Simulation summary

Formula; Symmetry; Functional; Result
CsAu2P; I41/amd; HSE06; theoretical Eg (direct) 2.111 eV
TiCr2NbO8; C222; SOGGA; net spin moment 0.42 μB/atom
Cs4Ag2AsP; Amm2; PBEsol; formation energy -0.35 eV per atom
La3AuO6; P2/m; vdW-DF2; electron band mass 1.45 m_e